r2SCAN gives Ba2RhAu in No. 38 a ħω_p of 1.69 eV, a r.m.s. Fermi speed of 4.08 ×10⁵ m/s, a λ × ρ0 of 73.4 ×10⁻¹⁶ Ω m², a smallest principal plasma frequency of 1.28 eV, a largest principal value of ωp of 2.23 eV and a best-axis ρλ of 44.5 ×10⁻¹⁶ Ω m².
r2SCAN predicts that NiRh3Zn6 in No. 11 has an average Ni Bader charge of -0.22 e, an average Rh Bader charge of -0.57 e and an average Zn Bader charge of 0.32 e.